Q: What does DD-r²SCAN give for interstitial Ta in monoclinic HfO2 (P21/c) (net spin 0 μB at charge +3 and 1 μB at charge +2) (remark: the spin is unsure)?
A: The total mass-weighted distortion ΔQ (+3/+2) is 2.82 amu^½ Å and the maximum displacement of any atom between the q = +3 and q = +2 geometries is 0.17 Å.

Q: What does DD-r²SCAN give for Hg on Si's site in zinc-blende SiGe (F-43m) (an ordered alloy, net spin 3 μB at charge +1 and 2 μB at charge 0) (remark: the spin is unsure)?
A: The total mass-weighted distortion ΔQ (+1/0) is 1.46 amu^½ Å and the maximum displacement of any atom between the q = +1 and q = 0 geometries is 0.06 Å.

Q: What does HSE06 give for O-vacancy defect near the interface of an amorphous HfO2 film on amorphous Al2O3 (0.5 Å into the amorphous Al2O3 from interface 2, at a site bonded to 2 Al + 1 Hf) (remark: one site in one model; a nearby site is lower; a lower state of another sort isn't counted; not converged with the cell's size; a lower structure may be missing; this method missed its lab check; includes rebonding)?
A: The mass-weighted distortion ΔQ (+2/0) is 12.3 amu^½ Å.

Q: What does HSE06 give for O-vacancy defect near the interface of an amorphous Al2O3 film on amorphous SiO2 (4.5 Å into the amorphous SiO2 from interface 2, at a site bonded to 2 Si) (remark: one site in one model; not converged with the cell's size; this method missed its lab check; includes rebonding)?
A: The mass-weighted distortion ΔQ (+2/0) is 12.9 amu^½ Å.